[EV93] Pb2CdSTe2 (space group P-3m1), (11-20) surface, 4.3 Å film: ionization potential (IP) = 4.59 eV
[SevenNet-l3i5 (machine-learned potential)] LaLuO3 (space group P63/mmc), (11-20) surface, 5.7 Å film: surface energy per unit area = 1.02 J m⁻²
[DFT (r2SCAN)] orthorhombic ZnAlGaSe4 (space group Imma, #74): hole effective mass (harmonic mean over directions) = 0.554 m0, arithmetic mean of the Voigt and Reuss shear moduli = 35.18 GPa, polycrystalline Young's modulus (Hill) = 91.28 GPa, highest phonon frequency at q = 0 for the cell used in the calculation = 350.2 cm⁻¹, ΔH_mix relative to ZnGa2Se4 (Fd-3m) and ZnAl2Se4 (Fd-3m) = 0.863 meV atom⁻¹, Voigt-Reuss-Hill Poisson ratio ν_VRH = 0.297
[DFT (r2SCAN)] hexagonal Ir (0001) (space group P63/mmc, #194), slab thickness = 4.4 Å: mean nearest-neighbour (NN) spacing = 2.641 Å, film thickness (nucleus to nucleus) = 2.123 Å, closest atom–atom distance = 2.641 Å
[DFT-PBEsol] orthorhombic Sc6PtCu5 (010) (space group Cmmm, #65), slab thickness = 6.8 Å: work function Φ = 3.54 eV
[hybrid DFT (HSE06)] Ti4GaC2Se (space group P-6m2), V substituting for Ti (site 2 of 2), 1 in 16: energy of substitution = 0.67 eV
[hybrid DFT (HSE06)] hexagonal Mg2RuGa (space group P63/mmc, #194), Mn_Ru, 1 out of 8 (remark: doubtful): energy of substitution = 1.17 eV
[hybrid DFT (HSE06)] rhombohedral MgY2GeO6 (space group R-3, #148): calculated direct band gap = 6.811 eV
[MACE-MPA-0 (machine-learned potential)] rhombohedral CoPd3Ni3 (space group R3m, #160): elastic tensor component C44 = 65.05 GPa, Voigt-Reuss-Hill Poisson ratio ν_VRH = 0.322, isotropic aggregate VP = 5.247 km s⁻¹, S-wave velocity of the polycrystalline material = 2.688 km s⁻¹, θD from elastic constants = 380.2 K
[DFT-PBEsol] Cr3Si (space group Pm-3n), Hf substituting for Cr, 1 in 24: energy of substitution = 1.25 eV
[DFT-PBEsol] inverse spinel NiAl2O4 (space group Imma, #74), neutral V_Al (6-fold site), supercell of 28 atoms: M_tot per cell = 5 Bohr magnetons, highest spin magnetic moment among all atomic sites = 0.944 Bohr magnetons
[DFT-PBEsol] Sn2Ge2Si3 (space group Cm), Pb substituting for Si (site 4 of 6), 1 in 18 (remark: doubtful: it relaxed to a cell whose proportions differ from the given one's by over 8%): calculated energy separation between the highest filled and lowest empty states = 0.000 eV
[BLYP] A15 Nb3Al, Au_Nb, 1 out of 24: density of electronic states g(E) within roughly 0.4 eV on either side of the Fermi level = 1.062 states/eV per atom
[TASK] trigonal Cd4Hg2Se3Te3 (space group P3m1, #156): calculated largest Eg near the Fermi energy = 0.546 eV, calculated energy separation between the highest filled and lowest empty states = 0.546 eV
[r²SCAN+rVV10] TiVO4 (space group Pmma): magnetization M = 0.17 μB per atom
[hybrid DFT (HSE06)] HfGe, (001)-oriented slab, roughly 10 Å in thickness, outermost Ge sites occupied by Ni: work function Φ = 3.95 eV
[DFT-PBEsol] LaPdHg (space group P-62m), (10-10) surface, 6.7 Å film: calculated VBM–CBM gap = 0.00 eV
[r²SCAN+SOC] orthorhombic Ta2Nb10Sn3As (space group Pmmm, #47): density of electronic states g(E) within roughly 0.4 eV on either side of the Fermi level = 0.931 states/eV per atom
[DFT (r2SCAN)] tetragonal Hf5Bi4 (space group I4/m, #87): lattice parameter along the a axis = 11.07 Å, cell parameter along the c axis = 3.853 Å, density ρ = 12.17 g/cm³, mean nearest-neighbour (NN) spacing = 3.005 Å, closest atom–atom distance = 2.988 Å
[HSE03] Au2Ni3Sn2 (space group R-3m), neutral Ni vacancy (14-fold site), 28-atom cell: density of electronic states g(E) within roughly 0.4 eV on either side of the Fermi level = 0.364 states/eV per atom
[HSE12s] rhombohedral Y8BTe4S3 (space group R-3m, #166), Se_S, 1 out of 6: density of electronic states g(E) within roughly 0.4 eV on either side of the Fermi level = 0.283 states/eV per atom
[DFT (r2SCAN)] tetragonal Pd3Ge (space group I4/mcm, #140), Li_Pd (13-fold site), 1 out of 24: energy of substitution = -0.35 eV
[rev-vdW-DF2] beta-Nb2C (10-10) (space group P-31m, #162), slab thickness = 20.2 Å (remark: doubtful: it includes the strain energy of another functional's geometry): surface energy per unit area = 3.28 J m⁻²
[mBEEF] hexagonal NbMo3C2N2 (space group P-6m2, #187): density of electronic states g(E) within roughly 0.4 eV on either side of the Fermi level = 0.253 states/eV per atom